Calculated properties

At the MACE-MPA-0 (machine-learned potential) level, ordered Ge1.5Si1.5N4 in R3 (under biaxial strain of -0.5% in the (0001) plane) shows a strain energy per atom of 0.779 meV/atom and an average of the two in-plane principal stresses (tension taken as positive) of -2.379 GPa. According to MACE-MPA-0 (machine-learned potential), a sheet of AsSbSTe2 (-2% biaxial strain in its plane) has a strain energy per atom of 6.013 meV/atom and a mean normal membrane stress (tension positive) of -1.711 N/m. At the Stillinger-Weber (force field) level, a sheet of W3S4Se2 (+3% uniaxial strain along a shortest lattice vector) shows a strain energy per atom of 9.599 meV/atom and a 2D uniaxial stress σ (positive in tension) of 3.432 N/m. According to DFT-LDA, a sheet of ZrS2 (+4.8% uniaxial strain in its plane, at right angles to a shortest lattice vector, other dimensions held) has a strain energy per atom of 21.11 meV/atom and a 2D uniaxial stress σ (positive in tension) of 3.628 N/m. According to SevenNet-l3i5 (machine-learned potential), α-MnTe in P63/mmc (-3% biaxial strain in the (0001) plane) (remark: doubtful: it relaxed to a cell whose proportions differ from the given one's by over 8%) has a strain energy per atom of 10.79 meV/atom and an average of the two in-plane principal stresses (tension taken as positive) of -2.255 GPa. According to GFN1-xTB (tight binding), ordered Ga0.75Al0.25P0.75Sb0.25 in P3m1 (under biaxial strain of -3% in the (10-10) plane) has a strain energy per atom of 17.55 meV/atom and an average of the two in-plane principal stresses (tension taken as positive) of -4.152 GPa. At the GFN1-xTB (tight binding) level, CaF2-type NiSi2 ((110) biaxial strain, ε_∥ = +3%, ε_⊥ = 0) shows a strain energy per atom of 15.86 meV/atom and an average of the two in-plane principal stresses (tension taken as positive) of 5.079 GPa. According to optB88-vdW, Zn7S4Se3 in R3m (+2.4% biaxial strain in the (0001) plane) has a strain energy per atom of 9.769 meV/atom and an average of the two in-plane principal stresses (tension taken as positive) of 2.886 GPa. According to revPBE, MgS2SeZn2 in P3m1 ((0001) biaxial strain, ε_∥ = +3%, ε_⊥ = 0) has a strain energy per atom of 15.95 meV/atom and an average of the two in-plane principal stresses (tension taken as positive) of 3.540 GPa. According to GFN1-xTB (tight binding), Ga4N3P in P-43m ((111) biaxial strain, ε_∥ = +2%, ε_⊥ = 0) has a strain energy per atom of 7.496 meV/atom and an average of the two in-plane principal stresses (tension taken as positive) of 3.774 GPa. According to GGA-PBEsol, HfNiSi in F-43m (-2.25% biaxial strain in the (001) plane) has a strain energy per atom of 17.32 meV/atom and an average of the two in-plane principal stresses (tension taken as positive) of -7.713 GPa. According to PET-MAD-S 1.6 (machine-learned potential), CNNbTa in P4/mmm ((100) biaxial strain, ε_∥ = +2.4%, ε_⊥ = 0) has a strain energy per atom of 21.93 meV/atom and an average of the two in-plane principal stresses (tension taken as positive) of 12.82 GPa. At the Stillinger-Weber (force field) level, zincblende CdS in F-43m (under biaxial strain of +1.5% in the (111) plane) shows a strain energy per atom of 4.705 meV/atom and an average of the two in-plane principal stresses (tension taken as positive) of 1.982 GPa. According to GGA-PBE, GaAlN2 in P3m1 (+1% biaxial strain in the (0001) plane) has a strain energy per atom of 2.866 meV/atom and an average of the two in-plane principal stresses (tension taken as positive) of 4.101 GPa. According to GFN1-xTB (tight binding), GeSi7 in I-42m (-1.5% biaxial strain in the (001) plane, other dimensions held) has a strain energy per atom of 6.137 meV/atom and an average of the two in-plane principal stresses (tension taken as positive) of -3.065 GPa. According to MACE-MPA-0 (machine-learned potential), ordered Ge0.25Si0.75O2 in C2 (under biaxial strain of +1.6% in the (001) plane) has a strain energy per atom of 1.424 meV/atom and an average of the two in-plane principal stresses (tension taken as positive) of 0.889 GPa. According to MACE-MPA-0 (machine-learned potential), LaMnSi2 in Cmcm (-2% biaxial strain in the (010) plane) has a strain energy per atom of 7.720 meV/atom and an average of the two in-plane principal stresses (tension taken as positive) of -3.336 GPa. At the GFN1-xTB (tight binding) level, wurtzite InN in P63mc (under biaxial strain of -1% in the (11-20) plane) shows a strain energy per atom of 1.401 meV/atom and an average of the two in-plane principal stresses (tension taken as positive) of -1.311 GPa. At the DFT-LDA level, Ge2SbScTe5 in P3m1 ((0001) biaxial strain, ε_∥ = +2%, ε_⊥ = 0) shows a strain energy per atom of 7.618 meV/atom and an average of the two in-plane principal stresses (tension taken as positive) of 2.134 GPa. According to PET-OMat-S+D3(BJ) (machine-learned potential), BiBr3 in P6322 (-4.5% biaxial strain in the (0001) plane) has a strain energy per atom of 16.63 meV/atom and an average of the two in-plane principal stresses (tension taken as positive) of -1.916 GPa. According to GGA-PBE, Al2NP in R3m (-1.5% biaxial strain in the (0001) plane) has a strain energy per atom of 4.744 meV/atom and an average of the two in-plane principal stresses (tension taken as positive) of -3.128 GPa. According to EAM (force field), AlCoFe2 in P4/mmm ([110], [001] shear strain component = +3%) (remark: doubtful: it relaxed to a cell whose proportions differ from the given one's by over 8%) has a strain energy per atom of 3.182 meV/atom and a shearing stress (τ) of 2.727 GPa. According to PET-MAD-S 1.6 (machine-learned potential), ordered Cd0.25Zn0.75S0.75Se0.25 in Pm (under biaxial strain of +1.5% in the (001) plane) has a strain energy per atom of 3.358 meV/atom and an average of the two in-plane principal stresses (tension taken as positive) of 1.639 GPa. According to AM05, ordered Mg0.25Cd0.75O in P3m1 (uniaxial strain ∥ [0001]: +0.5%) has a strain energy per atom of 0.081 meV/atom and a tension-positive uniaxial stress of 0.392 GPa. According to PET-OMat-S (machine-learned potential), GeSi2O6 in C2 (-0.75% biaxial strain in the (100) plane) has a strain energy per atom of 0.431 meV/atom and an average of the two in-plane principal stresses (tension taken as positive) of -0.680 GPa. According to PET-OMAD-S (machine-learned potential), ordered Mg0.2Zn0.8O in R3m ((0001) biaxial strain, ε_∥ = -2.25%, ε_⊥ = 0) has a strain energy per atom of 12.38 meV/atom and an average of the two in-plane principal stresses (tension taken as positive) of -7.780 GPa. At the GGA-PBE level, F2HLi in R-3m ((0001) biaxial strain, ε_∥ = +2%, ε_⊥ = 0) shows a strain energy per atom of 0.823 meV/atom and an average of the two in-plane principal stresses (tension taken as positive) of 1.631 GPa. At the MACE-MPA-0 (machine-learned potential) level, AlO3Sc in C2/m (uniaxial strain ∥ [010]: -2%) shows a strain energy per atom of 3.911 meV/atom and a tension-positive uniaxial stress of -5.976 GPa. According to GGA-PBEsol, double perovskite AgAsCl6Cs2 in Fm-3m (uniaxial strain ∥ [001]: +1.2%) has a strain energy per atom of 0.578 meV/atom and a tension-positive uniaxial stress of 0.538 GPa. At the PET-MAD-S 1.6 (machine-learned potential) level, AlInNSb in R3m (uniaxial strain ∥ [1-100]: -0.75%) shows a strain energy per atom of 0.215 meV/atom and a tension-positive uniaxial stress of -0.480 GPa. At the MACE-MPA-0 (machine-learned potential) level, GeIn2O7Si in Cm (under biaxial strain of -1.5% in the (001) plane) shows a strain energy per atom of 2.904 meV/atom and an average of the two in-plane principal stresses (tension taken as positive) of -2.372 GPa. At the PET-OMat-S (machine-learned potential) level, AgLaOS in P3m1 (under biaxial strain of +1.6% in the (0001) plane) shows a strain energy per atom of 7.311 meV/atom and an average of the two in-plane principal stresses (tension taken as positive) of 3.183 GPa.